Formula & System & Theory & Smallest Ta-Ir spacing around the Ta solute [angstrom] & Bader charge of the Ta solute [e] & Atomic volume of the Ta solute (Voronoi) [Å³] \\
\hline
Ta at the Σ7 symmetric tilt GB with (321) boundary plane and [1̄11] rotation axis in fcc Ir & most stable site, one solute atom per 0.83 nm² & r2SCAN meta-GGA & 2.65 & 1.78 & 15.4 \\